Zn3P2(001)/RuP2(101)
functional: r2SCAN+rVV10 with HSE06 band edges
VBM of Zn3P2 relative to RuP2: 0.17 eV
CBM of Zn3P2 relative to RuP2: 0.30 eV

In(101) on a paratellurite-structured TeO2(101) substrate
functional: r2SCAN+rVV10
interfacial distance: 2.20 angstrom

Ga2Zr2O7 on InGaAs2
functional: dielectric-dependent PBE0
remark: a learned potential made the glass; this method failed its lab check
theoretical insulator bandgap E_g: 5.648 eV

Amm2 BaTiO3(100) on I41/amd HfSiO4(110)
functional: r2SCAN+rVV10
interfacial work of separation: 1.49 J/m^2
shortest interatomic distance across the interface: 1.88 angstrom
interface dipole (ID): -1.57 eV

BAs(110) on PrN(100)
functional: r2SCAN+rVV10
interfacial work of separation: 0.56 J/m^2
shortest interatomic distance across the interface: 3.11 angstrom
interface dipole (ID): 1.25 eV

single-layer WSSe (S side down) contacted by Pd(100)
functional: r2SCAN+rVV10
unrelaxed work of separation W_sep: 1.514 J/m^2
interlayer distance: 2.236 angstrom
contact work function: 5.167 eV
change in vacuum level upon adsorption of the 2D material: -0.947 eV

monoclinic MoO2(010) on Pt3Si(11-1)
functional: r2SCAN+rVV10
interfacial work of separation: 1.94 J/m^2
shortest interatomic distance across the interface: 1.66 angstrom
junction contact potential: 0.75 eV

c-BN(110) with a NiP overlayer
functional: r2SCAN
interfacial energy σ: 3.62 J/m^2

largely disordered AlZr on amorphous ZrO2 with 4.5 O/nm² between them
functional: r2SCAN
remark: a learned potential made the glass; this method failed its lab check
WF_eff: 3.639 eV

PtCoO2(0001) on Lu2Sn2O7(110)
functional: r2SCAN+rVV10
remark: this method failed a lab check: work of separation
interfacial work of separation: 1.93 J/m^2

diamond(001) with an Ir overlayer
functional: r2SCAN with HSE06 band edges
remark: this method failed its lab check
barrier height Φ_Bn: 4.39 eV
barrier height Φ_Bp: 0.91 eV

PdS2(001) on SiB3(110)
functional: r2SCAN+rVV10
interfacial work of separation: 1.58 J/m^2
shortest interatomic distance across the interface: 1.88 angstrom
interface dipole (ID): 0.43 eV

single-layer GaSe contacted by Pt3Sn(111)
functional: r2SCAN+rVV10 with HSE06 band edges
remark: this method failed a lab check: a barrier's change between two contacts, against spectra
barrier height Φ_Bn: 0.936 eV
barrier height Φ_Bp: 2.052 eV

AlSb(110)/InP(110)
functional: r2SCAN+rVV10 with dielectric-dependent hybrid r2SCAN band edges
remark: this method missed its lab check
CBM of AlSb relative to InP: 0.89 eV

P63/mmc Zr(10-10) on P2/c InNbO4(010)
functional: r2SCAN+rVV10 with HSE06 band edges
remark: this method failed a lab check: a barrier's change between two metals on one substrate
barrier height Φ_Bn: 0.72 eV
barrier height Φ_Bp: 4.15 eV

TiSi2 on InP(110)
functional: r2SCAN
interfacial energy σ: 1.30 J/m^2